Within HSE06, V_Si near the interface of HfO2 over SiO2 on Si(110) (0.8 Å into the Si from interface 1, the upper (110) face of Si against SiO2, at a site bonded to 1 O + 3 Si) (remark: one site in one model; includes a wider rearrangement of the stack; this method missed its lab check) is found to have a spacing of the (q/q−1) and (q+1/q) charge transition levels, U_eff = ε(q/q−1) − ε(q+1/q), at q = +1 of -0.17 eV. an In monovacancy near the interface of Al2O3-capped, As-terminated In0.5Ga0.5As(001) (8.4 Å from interface 2 on the In0.5Ga0.5As side, lower As-terminated In0.5Ga0.5As (001) abutting Al2O3, 4×As coordination) was studied in TASK (remark: one site in one model; a broken-symmetry spin state; the same calculation in HSE06 missed its lab check), where its spacing of the (q/q−1) and (q+1/q) charge transition levels, U_eff = ε(q/q−1) − ε(q+1/q), at q = -2 equals 0.29 eV. Within HSE06, an Al vacancy near the interface of SiO2 on polar Al0.25Ga0.75N surfaces (IF 1, metal-face (0001) Al0.25Ga0.75N against SiO2, depth 5.9 Å in Al0.25Ga0.75N, NN: 4 N) (remark: one site in one model; not converged with the cell's size; an unsure charge correction; a broken-symmetry spin state; this method missed its lab check) is found to have a spacing of the (q/q−1) and (q+1/q) charge transition levels, U_eff = ε(q/q−1) − ε(q+1/q), at q = -1 of 0.56 eV. a W vacancy near the interface of amorphous HfO2 on monolayer WSe2 (3.2 Å from interface 2 on the monolayer WSe2 side, 6-fold Se-coordinated site) was studied in r2SCAN+rVV10 (remark: one site in one model; the carrier is trapped on other atoms nearby; a broken-symmetry spin state; the same calculation in HSE06 missed its lab check), where its spacing of the (q/q−1) and (q+1/q) charge transition levels, U_eff = ε(q/q−1) − ε(q+1/q), at q = -1 equals 0.40 eV. Within HSE06, the C interstitial near the Al2O3/4H-SiC(0001) interface (Al2O3/4H-SiC(000-1) C-face interface 2, 0.5 Å into the amorphous Al2O3, neighbours 1 C, 3 Si at q = +2 and 2 Al, 1 C, 1 Si at q = -4) (remark: one site in one model; includes a wider rearrangement of the stack; involves a charge that breaks a bond of the interface's own; the defect moves or rebonds away from this site; not converged with the cell's size; this method missed its lab check) is found to have a spacing of the (q/q−1) and (q+1/q) charge transition levels, U_eff = ε(q/q−1) − ε(q+1/q), at q = -3 of 0.20 eV. an O vacancy near the interface of amorphous La2O3 on amorphous SiO2 (5.8 Å into the amorphous La2O3 from interface 2, at a site bonded to 3 La) was studied in HSE06 (remark: one site in one model; a lower structure may be missing; this method missed its lab check), where its spacing of the (q/q−1) and (q+1/q) charge transition levels, U_eff = ε(q/q−1) − ε(q+1/q), at q = +1 equals 0.34 eV. Within HSE06, V_Al near the interface of coherently strained Al0.25Ga0.75N on GaN(0001) (6.1 Å from interface 2 into the Al0.25Ga0.75N facing the N-polar (000-1) face of GaN, bonded to 4 N) (remark: one site in one model; this method missed its lab check) is found to have a spacing of the (q/q−1) and (q+1/q) charge transition levels, U_eff = ε(q/q−1) − ε(q+1/q), at q = -1 of 0.39 eV and a spacing of the (q/q−1) and (q+1/q) charge transition levels, U_eff = ε(q/q−1) − ε(q+1/q), at q = -2 of 0.31 eV. Within TASK, interstitial oxygen near the interfaces of SiO2 with the two polar faces of 4H-SiC (model 3) (0.7 Å into the amorphous SiO2 from interface 1, the Si face, (0001), of 4H-SiC against SiO2, bonded to 1 C + 1 Si at charge +2, bonded to 2 Si at charge -2) (remark: one site in one model; a charge may be bound only by the small cell; the same calculation in HSE06 missed its lab check) is found to have a spacing of the (q/q−1) and (q+1/q) charge transition levels, U_eff = ε(q/q−1) − ε(q+1/q), at q = 0 of 3.47 eV and a spacing of the (q/q−1) and (q+1/q) charge transition levels, U_eff = ε(q/q−1) − ε(q+1/q), at q = -1 of -0.13 eV. Within TASK, interstitial O atom in the vicinity of the a-HfO2/a-InGa3Zn2O8 interface (2.5 Å deep in amorphous HfO2 measured from interface 1, +2 state with 2 Hf and 1 O neighbours, -2 state with 3 Hf and 1 Zn neighbours) (remark: one site in one model; the defect moves or rebonds away from this site; the same calculation in HSE06 missed its lab check) is found to have a spacing of the (q/q−1) and (q+1/q) charge transition levels, U_eff = ε(q/q−1) − ε(q+1/q), at q = 0 of 1.61 eV. V_In near the interface of coherently strained In0.5Ga0.5As on InP(001) (in In0.5Ga0.5As, 2.2 Å from interface 1, bonded to 4 As atoms) was studied in TASK (remark: one site in one model; a nearby site is lower; a lower state of another sort isn't counted; a broken-symmetry spin state; the same calculation in HSE06 missed its lab check), where its spacing of the (q/q−1) and (q+1/q) charge transition levels, U_eff = ε(q/q−1) − ε(q+1/q), at q = -2 equals 0.23 eV. a germanium monovacancy near the interface of Al2O3 with the (001) face of germanium (in Ge, 3.3 Å from interface 1 (upper Ge(001) face in contact with Al2O3), site coordinated by 4 Ge) was studied in HISS (remark: one site in one model; the defect moves or rebonds away from this site; its rebonding leaves an atom further out short of a bond; not converged with the cell's size; a charge may be bound only by the small cell; the same calculation in HSE06 missed its lab check), where its spacing of the (q/q−1) and (q+1/q) charge transition levels, U_eff = ε(q/q−1) − ε(q+1/q), at q = -2 equals 0.10 eV. an Al vacancy near the interface of Si3N4 on polar Al0.25Ga0.75N surfaces (1.4 Å into the Al0.25Ga0.75N from interface 2 (N-face (000-1) Al0.25Ga0.75N against Si3N4), site bonded to 4 N) was studied in HSE06 (remark: one site in one model; includes a wider rearrangement of the stack; a broken-symmetry spin state; this method missed its lab check), where its spacing of the (q/q−1) and (q+1/q) charge transition levels, U_eff = ε(q/q−1) − ε(q+1/q), at q = +1 equals 0.86 eV and its spacing of the (q/q−1) and (q+1/q) charge transition levels, U_eff = ε(q/q−1) − ε(q+1/q), at q = 0 equals -0.22 eV. a near-interface Si vacancy in SiO2/Si0.75Ge0.25(110) with the Si0.75Ge0.25 strained to match Si (4.7 Å from interface 1 on the Si0.75Ge0.25 side, at a site with 1 Ge and 3 Si nearest neighbours) was studied in HISS (remark: one site in one model; the same calculation in HSE06 missed its lab check), where its spacing of the (q/q−1) and (q+1/q) charge transition levels, U_eff = ε(q/q−1) − ε(q+1/q), at q = -1 equals 0.35 eV. interstitial H near the interface of Al2O3 on Si(001) (1.0 Å into the amorphous Al2O3 from interface 2, the lower (001) face of Si against Al2O3, bonded to 1 O at charge +1, bonded to 1 Si at charge -1) was studied in TASK (remark: one site in one model; its rebonding leaves an atom further out short of a bond; its depth differs with its charge; the same calculation in HSE06 missed its lab check), where its spacing of the (q/q−1) and (q+1/q) charge transition levels, U_eff = ε(q/q−1) − ε(q+1/q), at q = 0 equals -1.91 eV. Within r²SCAN, V_Si near the interface of ZrO2 over SiO2 on Si(001) (in Si, 1.7 Å from interface 1 (upper Si(001) face in contact with SiO2), site coordinated by 4 Si) (remark: one site in one model; a nearby site is lower; a lower state of another sort isn't counted; the defect moves or rebonds away from this site; includes a wider rearrangement of the stack; the same calculation in HSE06 missed its lab check) is found to have a spacing of the (q/q−1) and (q+1/q) charge transition levels, U_eff = ε(q/q−1) − ε(q+1/q), at q = 0 of 0.34 eV. Within HISS, O_i close to the Ge(001)–GeO2 boundary (depth 1.2 Å in Ge (interface 1), bonded to 2 Ge in charge state 0 and to 2 Ge in charge state -2) (remark: one site in one model; its rebonding leaves an atom further out short of a bond; not converged with the cell's size; its depth differs with its charge; the same calculation in HSE06 missed its lab check) is found to have a spacing of the (q/q−1) and (q+1/q) charge transition levels, U_eff = ε(q/q−1) − ε(q+1/q), at q = -1 of -1.28 eV. a silicon monovacancy near the interface of Si3N4 with the (001) face of silicon (depth 9.3 Å in Si (interface 1), site coordinated by 4 Si) was studied in HSE06 (remark: one site in one model; a nearby site is lower; a lower state of another sort isn't counted; the defect moves or rebonds away from this site; this method missed its lab check), where its spacing of the (q/q−1) and (q+1/q) charge transition levels, U_eff = ε(q/q−1) − ε(q+1/q), at q = 0 equals 0.32 eV. Within TASK, a near-interface H_i at the GaAs(001)/pseudomorphic Al0.25Ga0.75As interface (5.6 Å into the Al0.25Ga0.75As from interface 1, bonded to 1 As + 1 Ga at charge +1, bonded to 1 Al at charge -1) (remark: one site in one model; its depth differs with its charge; the same calculation in HSE06 missed its lab check) is found to have a spacing of the (q/q−1) and (q+1/q) charge transition levels, U_eff = ε(q/q−1) − ε(q+1/q), at q = 0 of -1.08 eV. an O interstitial near where SiO2 meets the (1-100) face of GaN (in amorphous SiO2, 0.7 Å from interface 1, coordinated by 2 Ga and 1 Si in charge state +2 and by 1 Ga and 1 Si in charge state -2) was studied in HISS (remark: one site in one model; includes a wider rearrangement of the stack; the defect moves or rebonds away from this site; the same calculation in HSE06 missed its lab check), where its spacing of the (q/q−1) and (q+1/q) charge transition levels, U_eff = ε(q/q−1) − ε(q+1/q), at q = +1 equals -0.03 eV and its spacing of the (q/q−1) and (q+1/q) charge transition levels, U_eff = ε(q/q−1) − ε(q+1/q), at q = 0 equals 2.23 eV. an interstitial O2 molecule in amorphous In-Ga-Zn oxide (In:Ga:Zn = 1:1:2) (void-adjacent site where it sits as triplet O2 in charge state 0, neither O bonded to a metal) was studied in DD-PBE0 (remark: a learned potential made the glass; not checked against measurements, and a related check on crystals missed; one site in one model; includes a lasting rearrangement of the glass), where its defect correlation energy U_eff equals 0.09 eV. Within HISS, missing O atom near the interface of amorphous Al2O3 with amorphous SiO2 (z = 4.7 Å into a-SiO2 (z = 0 at interface 1), bonding neighbors: 2 Si) (remark: one site in one model; the carrier is trapped on other atoms nearby; its rebonding leaves an atom further out short of a bond; the same calculation in HSE06 missed its lab check) is found to have a spacing of the (q/q−1) and (q+1/q) charge transition levels, U_eff = ε(q/q−1) − ε(q+1/q), at q = +1 of -1.95 eV. N on Si's site near the interface of pseudomorphic Si0.75Ge0.25 on Si(001) (3.7 Å into the Si from interface 1, at a site bonded to 4 Si) was studied in TASK (remark: one site in one model; the same calculation in HSE06 missed its lab check), where its spacing of the (q/q−1) and (q+1/q) charge transition levels, U_eff = ε(q/q−1) − ε(q+1/q), at q = 0 equals 0.63 eV. a Ga vacancy near the Al2SiO5/GaN(0001) interface (3.5 Å inside GaN from its Ga-polar (0001) interface with Al2SiO5 (interface 1), bonded to 4 N) was studied in TASK (remark: one site in one model; the defect moves or rebonds away from this site; includes a wider rearrangement of the stack; not converged with the cell's size; an unsure charge correction; the same calculation in HSE06 missed its lab check), where its spacing of the (q/q−1) and (q+1/q) charge transition levels, U_eff = ε(q/q−1) − ε(q+1/q), at q = +3 equals 0.58 eV. Within TASK, a W vacancy near the interface of amorphous HfO2 on monolayer WS2 (3.1 Å from interface 2 on the monolayer WS2 side, 6-fold S-coordinated site) (remark: one site in one model; the carrier is trapped on other atoms nearby; the same calculation in HSE06 missed its lab check) is found to have a spacing of the (q/q−1) and (q+1/q) charge transition levels, U_eff = ε(q/q−1) − ε(q+1/q), at q = -1 of 0.58 eV and a spacing of the (q/q−1) and (q+1/q) charge transition levels, U_eff = ε(q/q−1) − ε(q+1/q), at q = -2 of 0.57 eV.